Computed values

We ran PBEsol ΔSCF on r2SCAN+rVV10 geometries on a Se atom (bonded to 4 Mo of the surface) of reacted H2Se (split into Se (on Mo) and 2 × H (on Mo)) on bare Mo(110) slab (coverage 0.89 per nm²) (remark: not checked against measurements; other products may be lower) and found that its shift in Se 3d5/2 core ionisation energy (binding energy plus adsorbate-free surface work function) relative to selenium attached to 2 H in H$_{2}$Se gas is -3.43 eV.